Calculated properties

r²SCAN gives GeMgSr (Pnma) a bulk modulus B of 44 GPa.
PET-MAD-S 1.6 (machine-learned potential) predicts that La3ZnGa2 (P4/mmm) has a bulk modulus B of 47 GPa.
GGA-PBEsol gives C2Hf3N2V (P4mm) a bulk modulus B of 257 GPa.
PET-OMAD-S (machine-learned potential) gives Sc3In3YN7 (R3m) a bulk modulus B of 180 GPa.
GGA-PBEsol gives CoIn2Pd (Fm-3m) a bulk modulus B of 137 GPa.
MACE-MPA-0 (machine-learned potential) predicts that InNi2Zr (P6_3/mmc) has a bulk modulus B of 136 GPa.
PET-MAD-S 1.6+D3(BJ) (machine-learned potential) predicts that PbS3SeZn2 (Cm) has a bulk modulus B of 39 GPa.
PET-OMat-S (machine-learned potential) predicts that NiSn2 (I4/mcm) has a bulk modulus B of 85 GPa.
SevenNet-l3i5 (machine-learned potential) gives Hf3Rh2Cu (P4/mmm) (remark: doubtful: it relaxed to a cell whose proportions differ from the given one's by over 8%) a bulk modulus B of 160 GPa.
HSE predicts that CoTa2W (Fm-3m) has a bulk modulus B of 223 GPa.
MACE-MPA-0 (machine-learned potential) predicts that Cd2ClI2MgSb (Pm) has a bulk modulus B of 12 GPa.
GGA-PBEsol gives In5N6Sc (P-4m2) a bulk modulus B of 138 GPa.
PET-OMat-S (machine-learned potential) gives Ag2GaY3 (P4/mmm) a bulk modulus B of 64 GPa.
GGA-PBEsol gives Cu2InO4Sc (C2/m) a bulk modulus B of 139 GPa.
HSE gives Zr3Ti2Zn (P4/mmm) a bulk modulus B of 103 GPa.
GGA-PBEsol predicts that AgCaGa2Ge (I4mm) has a bulk modulus B of 66 GPa.
PET-OMAD-S (machine-learned potential) predicts that Ru2Sc3Tl (P4/mmm) has a bulk modulus B of 103 GPa.
GGA-PBEsol predicts that Al5As6In (C222) has a bulk modulus B of 69 GPa.
GGA-PBEsol gives Hf2MnPd (Fm-3m) a bulk modulus B of 175 GPa.
LAK predicts that PbSn3 (Pm-3m) has a bulk modulus B of 36 GPa.
HSE predicts that Hf5ZrO3 (P31m) has a bulk modulus B of 185 GPa.
BLYP predicts that Ba3GeO5 (P-43m) has a bulk modulus B of 65 GPa.
MACE-MPA-0 (machine-learned potential) gives CaMg2Se3 (Immm) a bulk modulus B of 56 GPa.
MACE-MPA-0 (machine-learned potential) gives LiScIrAs (F-43m) a bulk modulus B of 160 GPa.